{"formula": "tetragonal AgBa2Te4", "sg": "P-4m2", "xc": "r2SCAN meta-GGA", "K0 [GPa]": 37}
{"formula": "orthorhombic Ga3Co2Nd", "sg": "Cmcm", "xc": "r2SCAN meta-GGA", "K0 [GPa]": 110}
{"formula": "Ba3InRu2O9", "sg": "P63/mmc", "xc": "r2SCAN meta-GGA", "K0 [GPa]": 134}
{"formula": "orthorhombic SnCoMn2", "sg": "Imm2", "xc": "r2SCAN meta-GGA", "K0 [GPa]": 101}